First-principles data

Task: estimate the BEEF-vdW result for a neutral Al-on-Mg antisite in Mg3Y3PdCuAl (space group P3) (27-atom cell).
Answer: density of states within about 0.4 eV of the Fermi level 0.712 states/eV per atom

Task: estimate the hybrid DFT (HSE06) result for Se-site P (site 5 of 5) in monoclinic SnGe5SSe5 (space group Pm) (1 of 10 replaced).
Answer: calculated gap between filled and empty levels 0.000 eV

Q: What does DFT-PBEsol give for orthorhombic TiTaNi2Si4 (space group Pmm2)?
A: The transverse speed of sound in a polycrystal is 3.246 km/s and the elastic Debye temperature is 457.6 K.

Task: estimate the r²SCAN+D3(BJ)-ATM result for orthorhombic GaAlNP(110) (space group Pmc2_1) (t_film = 15.2 Å).
Answer: electron affinity 4.01 eV

Task: estimate the DFT-PBEsol result for Br-site Cl in a sheet of ZrS2Br2 (x_Cl = 3.57%) (remark: doubtful: the result may have an error that comes from the set-up or the analysis).
Answer: electron affinity 4.58 eV

Q: What does vdW-DF-cx give for tetragonal TiVC(110) (space group I4_1md) (t_film = 8.5 Å)?
A: The density of states within about 0.2 eV of the Fermi level is 0.835 states/eV per atom.

Task: estimate the PET-OMAD-S (machine-learned potential) result for I substituting for Te (site 1 of 2) in LaYCu2O2Te2 (space group P4mm) (1 in 8).
Answer: substitution energy -0.07 eV

Task: estimate the hybrid DFT (HSE06) result for hexagonal CsSnBi(11-20) (space group P6_3mc) (t_film = 9.2 Å) (remark: doubtful: it includes the strain energy of another functional's geometry).
Answer: surface energy 0.30 J/m²

Q: What does DFT (r2SCAN) give for Pb3Hg3SeTe5 (space group Cm)?
A: The mean distance from Te to its 3 nearest neighbours is 2.949 Å.

Task: estimate the hybrid DFT (HSE06) result for tetragonal Ca3Ag2Zn(101) (space group P4/mmm) (t_film = 10.3 Å).
Answer: work function 3.13 eV

Task: estimate the HSEsol result for monoclinic Y6P5As(010) (space group C2/m) (t_film = 6.0 Å).
Answer: calculated band gap 0.00 eV

Task: estimate the DFT (LDA) result for a neutral vacant Li site (next to 4 Li and 4 Mg) in cubic Li2MgSi (space group F-43m) (64-atom supercell) (remark: doubtful).
Answer: net spin moment of the cell 0.915 μB

Q: What does r²SCAN+D3(BJ) give for In-site Cd in orthorhombic CaZnIn (space group Pnma) (1 of 8 replaced)?
A: The density of states within about 0.4 eV of the Fermi level is 0.385 states/eV per atom.

Q: What does DFT (r2SCAN) give for the (11-20) surface of InGa2B2P5 (space group R3m) (5.4 Å film) (remark: doubtful: the cells may differ in a second way, such as a distortion that only some of them made, so their differences needn't come from the stated change)?
A: The ionization potential is 4.64 eV.

Task: estimate the SevenNet-l3i5+D3(BJ) (machine-learned potential) result for C-site B in orthorhombic NaCN4H3O (space group Pmma) (1 of 4 replaced).
Answer: substitution energy -0.22 eV

Task: estimate the RPA@r²SCAN result for monoclinic GeC7 (space group Cm).
Answer: energy of mixing from Ge and C in the P63/mmc structure 641.4 meV/atom